Calculated properties

Crystal	Method	Remark	Result
MoSe₂(0001) with an Ag(111) overlayer, fit 2	r²SCAN+rVV10	this method failed a lab check: work of separation	separation work 0.772 J/m^2
Ag(111)/HfO₂(1̄11) (baddeleyite structure) interface	r²SCAN+rVV10	this method failed a lab check: a work of adhesion's change between two substrates	ideal work of separation (W_sep) 0.750 J/m^2; work of adhesion (limited to the metal's work of cohesion) 0.752 J/m^2; equilibrium wetting angle θeq 113 deg
NbIr(101) with a PtSi(011) overlayer	r²SCAN+rVV10	-	separation work 3.34 J/m^2; shortest nearest-neighbour distance across the interface 2.30 Å; contact potential difference V_CPD 0.708 eV
Pnma CaSnO3(100) on F-43m SiC(110)	r²SCAN+rVV10	-	separation work 3.60 J/m^2; shortest nearest-neighbour distance across the interface 1.66 Å; dipole potential step across the interface -0.796 eV
PbBi₂S₄(001) with a Pt(100) overlayer	r²SCAN+rVV10	this method failed a lab check: work of separation	separation work 2.27 J/m^2
CsS(101) with a Hf₃Ge₂(110) overlayer	r²SCAN+rVV10	this method failed a lab check: work of separation	separation work 1.78 J/m^2
Sb(0001)/La-terminated La₂SiO₅(010) (X1 oxyorthosilicate type) interface	r²SCAN+rVV10	this method failed a lab check: a work of adhesion's change between two substrates	ideal work of separation (W_sep) 0.390 J/m^2; work of adhesion (limited to the metal's work of cohesion) 0.386 J/m^2; equilibrium wetting angle θeq 73.4 deg
P-4m2 AlInAs2(001) [zincblende (100)] on P42/ncm AuBr(001)	r²SCAN+rVV10	-	separation work 0.312 J/m^2; shortest nearest-neighbour distance across the interface 3.27 Å; dipole potential step across the interface 0.558 eV
Al(100) with a ZrB₁₂(100) overlayer, fit 2	r²SCAN+rVV10	-	separation work 3.02 J/m^2; shortest nearest-neighbour distance across the interface 2.14 Å; contact potential difference V_CPD 0.337 eV
Fm-3m LiF(100) on P-3m1 CaZn2P2(0001)	r²SCAN+rVV10	-	separation work 0.362 J/m^2; shortest nearest-neighbour distance across the interface 2.32 Å; dipole potential step across the interface -1.16 eV
LaRu₂(110) with a Ru₅Si₃(010) overlayer	r²SCAN+rVV10	-	separation work 4.55 J/m^2; shortest nearest-neighbour distance across the interface 2.39 Å; contact potential difference V_CPD 0.813 eV
Pt(111) on Sb2O3(100) (valentinite structure)	r²SCAN+rVV10	this method failed a lab check: a work of adhesion's change between two substrates	ideal work of separation (W_sep) 0.990 J/m^2; work of adhesion (limited to the metal's work of cohesion) 0.993 J/m^2; equilibrium wetting angle θeq 122 deg
Ca(111)/N-terminated Ta₂N(1̄21̄1) (ε-Fe2N type) interface	r²SCAN+rVV10	-	ideal work of separation (W_sep) 2.02 J/m^2; work of adhesion (limited to the metal's work of cohesion) 1.12 J/m^2; equilibrium wetting angle θeq 0 deg; interface spacing 1.47 Å
P63/mmc La(0001) on P-3m1 BaMg2As2(0001)	r²SCAN+rVV10	this method failed a lab check: work of separation	separation work 1.35 J/m^2
MgAg(110) with a Ta(110) overlayer	r²SCAN+rVV10	-	separation work 3.31 J/m^2; shortest nearest-neighbour distance across the interface 2.87 Å; contact potential difference V_CPD 0.786 eV
La₂Hf₂O₇(110) with a Sn(110) overlayer	r²SCAN+rVV10	this method failed a lab check: work of separation	separation work 0.688 J/m^2
PtP₂(100) with a BaTe₃(001) overlayer	r²SCAN+rVV10	-	separation work 1.12 J/m^2; shortest nearest-neighbour distance across the interface 2.52 Å; dipole potential step across the interface -0.0353 eV
Lu₂O₃(110) with a Pt(100) overlayer, fit 3	r²SCAN+rVV10	this method failed a lab check: work of separation	separation work 1.67 J/m^2
P63mc CdS(11-20) on I4/mmm SrO2(001)	r²SCAN+rVV10	-	separation work 0.378 J/m^2; shortest nearest-neighbour distance across the interface 2.78 Å; dipole potential step across the interface 0.710 eV
monoclinic HfZrO₄(001) [ferroelectric hafnia (100)] with a Ba₂HfS₄(001) overlayer	r²SCAN+rVV10	-	separation work 1.01 J/m^2; shortest nearest-neighbour distance across the interface 2.63 Å; dipole potential step across the interface -1.64 eV
InBr(010) with a 4H SiC(112̄0) overlayer, fit 2	r²SCAN+rVV10	-	separation work 1.09 J/m^2; shortest nearest-neighbour distance across the interface 2.32 Å; dipole potential step across the interface 1.16 eV
P63/mmc Pt2B(0001) on Fm-3m Au(111)	r²SCAN+rVV10	-	separation work 3.23 J/m^2; shortest nearest-neighbour distance across the interface 2.89 Å; contact potential difference V_CPD 0.175 eV
CaH₂(011) with a Ge(110) overlayer, fit 2	r²SCAN+rVV10	-	separation work 1.34 J/m^2; shortest nearest-neighbour distance across the interface 1.63 Å; dipole potential step across the interface 1.80 eV
Ag₂O₃(010) with a hexagonal MoTe₂(0001) overlayer	r²SCAN+rVV10	-	separation work 1.15 J/m^2; shortest nearest-neighbour distance across the interface 1.88 Å; dipole potential step across the interface -1.57 eV